{"formula": "aluminum tantalum oxide (AlTa3O9)", "sg": "P-6c2", "xc": "r²SCAN", "volumetric mass density [g/cc]": 4.69, "energy relative to the most stable decomposition products [meV per atom]": 255, "E_coh per atom [eV/atom]": 6.97}